DFT results

[r²SCAN+rVV10] GaPSe4 (space group P21/c): mh at 19° to [001] = 0.69 m_e, b-axis hole effective mass = 1.5 m_e, hole effective mass mh* at 19° from the (100) normal = 1.8 m_e
[r²SCAN+U] Zn2MnWO6 (space group P21/c): b-axis hole effective mass = 1.9 m_e, hole effective mass mh* at 17° from the (100) normal = 16 m_e, mh at 17° to [001] = 23 m_e
[r²SCAN+rVV10] RbInSnBr6 (space group P312): mh (∥ ab) = 7.5 m_e, hole effective mass along the c axis = 5.3 m_e
[r²SCAN+rVV10] C12H11FO4S (space group P-1): hole mass 7° off the a-axis = 3.3 m_e, mh at 3° to [001] = 15 m_e
[r²SCAN+rVV10] Cs2LaBiSe4 (space group P2/m): hole mass 3° off the a-axis = 0.33 m_e, mh* (3° from c*) = 2.0 m_e, b-axis hole effective mass = 2.2 m_e
[r2SCAN] NaLiSb2S4 (space group C2): hole mass 7° off the a-axis = 0.23 m_e, b-axis hole effective mass = 0.30 m_e, mh* (7° from c*) = 0.74 m_e
[r2SCAN] Rb2PdCl2F4 (space group I4/mmm): mh (∥ ab) = 4.5 m_e, hole effective mass along the c axis = 2.6 m_e
[r²SCAN+rVV10] CsHgIBr2 (space group P21/m): hole effective mass along the c axis = 0.61 m_e, effective mass of holes normal to the (100) plane = 3.7 m_e, b-axis hole effective mass = 20 m_e
[r²SCAN+U] GaCrCl2F (space group P4/mmm): mh (∥ ab) = 1.2 m_e
[r²SCAN+U] Sr2VWO6 (space group C2/m): mh* (2° from c*) = 0.59 m_e, b-axis hole effective mass = 11 m_e, hole mass 2° off the a-axis = 43 m_e
[r²SCAN+rVV10] Ba2OClF (space group P3m1): mh (∥ ab) = 5.0 m_e, hole effective mass along the c axis = 33 m_e
[r2SCAN] Ga3Sn(BO3)4 (space group R32): mh (∥ ab) = 3.8 m_e, hole effective mass along the c axis = 0.95 m_e
[r²SCAN+U] Ac2FeSnO6 (space group P21/c): b-axis hole effective mass = 4.2 m_e, hole effective mass along the a axis = 8.4 m_e
[r2SCAN] CsRhTeO6 (space group P312): mh (∥ ab) = 5.0 m_e
[r2SCAN] Ag2Se2O7 (space group P21/c): effective hole mass 5° away from the [101] direction = 1.3 m_e, b-axis hole effective mass = 2.5 m_e, effective hole mass 14° away from the [10−1] direction = 18 m_e
[r²SCAN+rVV10] C11H15NO2 (space group P21): effective hole mass 3° away from the [101] direction = 4.6 m_e, b-axis hole effective mass = 6.1 m_e, hole mass 22° off the a-axis = 22 m_e
[r²SCAN+U] MgMnTeO6 (space group P312): mh (∥ ab) = 3.5 m_e, hole effective mass along the c axis = 1.6 m_e
[r2SCAN] Sm3RuO7 (space group Amm2): b-axis hole effective mass = 7.1 m_e, hole effective mass along the c axis = 11 m_e
[r2SCAN] YCuSeS (space group P3m1): mh (∥ ab) = 0.60 m_e, hole effective mass along the c axis = 1.1 m_e
[r²SCAN+rVV10] CuInSnSe4 (space group I-4): mh (∥ ab) = 0.69 m_e, hole effective mass along the c axis = 0.97 m_e
[r²SCAN+U] Na5Fe3F14 (space group P21/c): hole effective mass along the a axis = 23 m_e, b-axis hole effective mass = 28 m_e
[r²SCAN+rVV10] Fr2Ni3S4 (space group Fmmm): hole effective mass along the a axis = 2.3 m_e, b-axis hole effective mass = 2.3 m_e
[r²SCAN+rVV10] K(O2)F2 (space group C2/m): mh* (4° from c*) = 10 m_e, b-axis hole effective mass = 17 m_e, hole mass 4° off the a-axis = 34 m_e
[r²SCAN+rVV10] antimony(III) oxide fluoride (SbOF) (space group Pnma): hole effective mass along the a axis = 1.4 m_e, hole effective mass along the c axis = 4.2 m_e, b-axis hole effective mass = 16 m_e